With PET-OMAD-S (machine-learned potential), we obtain for Cu3Ti in P6_3/mmc, #194 a GH of 43.11 GPa, a Hill-averaged Young's modulus of 117.6 GPa, a single-crystal elastic constant C11 of 187.8 GPa, a single-crystal elastic constant C12 of 143.8 GPa, a single-crystal elastic constant C13 of 92.96 GPa and a single-crystal elastic constant C33 of 265.4 GPa.